Simulation summary

When Al(CH₃)₃ on Mo(110) with 4.5 preadsorbed N(CH₃)₂ per nm² (supercell area of 1.12 nm²) is calculated with r2SCAN+rVV10//rev-vdW-DF2 (remark: a rough estimate, and no saddle), the penetration barrier through the adlayer, relative to the gas-phase molecule is 0.51 eV.

We ran r2SCAN+rVV10//rev-vdW-DF2 on AlCl₃ on Al-terminated γ-TiAl(110) with 6.6 I nm⁻² preadsorbed (supercell area of 1.37 nm²) (remark: may include a further rebuilding of the surface; the slab's lower magnetic state isn't used; a rough estimate, and no saddle; the path's top lies elsewhere) and found that its penetration barrier through the adlayer, relative to the gas-phase molecule is 1.08 eV.

When Al(N(CH3)2)3 adsorbed on Al-terminated θ-CuAl2(001) precovered with 3.8 N(CH3)2 per nm² (supercell area of 1.83 nm²) is calculated with RPBE//rev-vdW-DF2 (remark: a rough estimate, and no saddle), the penetration barrier through the adlayer, relative to the gas-phase molecule is 1.19 eV.

We ran RPBE//rev-vdW-DF2 on Al(CH₃)₃ on Rh(111) with 7.0 preadsorbed CH₃ per nm² (supercell area of 1.01 nm²) (remark: a rough estimate, and no saddle; the path's top lies elsewhere) and found that its penetration barrier through the adlayer, relative to the gas-phase molecule is 1.67 eV.